Computed values

When the elementary step SiH<sub>3</sub>Cl* → SiH<sub>2</sub>Cl* + H* on TaSi<sub>2</sub>(10-12) (Si termination) with CH<sub>3</sub> pre-adsorbed at 7.9 per nm² (cell cross-section 1.53 nm^2) is calculated with rev-vdW-DF2 (remark: the layer has a lower arrangement that the search missed; the surface itself rearranges), the Si-H bond length in the transition state (breaking bond) is 2.06 Å, the rigid-slab imaginary frequency at the first-order saddle point, given as a positive number is 145 cm^-1, the net QTAIM charge on the adsorbate in the transition state is -0.84 e and the ZPE(TS) − ZPE(reactant state) is -0.06 eV.